Calculated properties

| Formula | Space group | Case | measured | Theory | Work function [eV] |
|---|---|---|---|---|---|
| hexagonal NiTa$_{3}$S$_{6}$ (10-11) | P6$_{3}$22, no. 182 | Ta-terminated, with S, S, Ta, S and Ni beneath | - | DFT (r2SCAN) | 4.3 |
| rhombohedral Sc$_{4}$Ni$_{2}$IrCu (0001) | R-3m, no. 166 | Sc-terminated, with Ni beneath | - | DFT (r2SCAN) | 2.6 |
| tetragonal Y$_{3}$Co$_{4}$B$_{4}$N$_{3}$ (001) | I4/mmm, no. 139 | N-terminated, with Y beneath | - | DFT (r2SCAN) | 2.4 |
| tetragonal Zr$_{2}$NbPd (100) | P4/mmm, no. 123 | NbPd-terminated, with 2 Zr beneath | - | DFT (r2SCAN) | 3.8 |
| orthorhombic La$_{2}$Pt$_{3}$Ge (010) | Pmm2, no. 25 | LaPt$_{2}$-terminated, with LaPtGe beneath | - | DFT (r2SCAN) | 3.4 |
| tetragonal V$_{2}$Pd$_{3}$ (101) | I4/mmm, no. 139 | Pd-terminated, with V beneath | - | DFT (r2SCAN) | 4.2 |
| monoclinic InAsS (001) | P2$_{1}$/m, no. 11 | S-terminated, with In beneath | - | r²SCAN+rVV10 | 5.2 |
| orthorhombic La$_{5}$Si$_{2}$P$_{2}$ (001) | Cmce, no. 64 | terminated by 2 La, with Si beneath | - | r²SCAN+rVV10 | 2.5 |
| orthorhombic Nb$_{3}$B$_{4}$ (011) | Immm, no. 71 | B-terminated, with B and B beneath | Nb3B4 (Immm): work function 3.88 eV (extrapolated to 0 K from linear high-temperature dependence) | DFT (r2SCAN) | 5.4 |
| ZnB9N | R-3m | (10-11) surface, ending in 3 B over B | - | DFT (r2SCAN) | 4.8 |
| B2 CoGa (110) | - | CoGa-terminated, with CoGa beneath | - | DFT (r2SCAN) | 4.8 |
| monoclinic BaPt$_{2}$Sb$_{2}$ (001) | C2/m, no. 12 | Sb-terminated, with 2 Pt beneath | - | DFT (r2SCAN) | 4.5 |